Formula  Symmetry  Functional  Remark  net magnetic moment μ [μB/atom]
Ba3As2  Pnma, No. 62  r²SCAN+rVV10  -  0.0
Ni31Cr  I4/mmm, No. 139  r2SCAN meta-GGA  -  0.8
Cu16B15AsSe32  I-4  r²SCANh  -  0.0
V2Se3S  Pm  r²SCAN+rVV10  -  0.4
Cu2Ni  P-3m1, No. 164  r2SCAN meta-GGA  the magnetic order is undecided  0.0
CrNa2O4  Cmcm, No. 63  r2SCAN meta-GGA  -  0.0
YAg4Ir3S8O32  C2/m, No. 12  HSE06 hybrid DFT  -  0.0
MoAs2O6  Fmm2, No. 42  r²SCAN+rVV10  -  0.0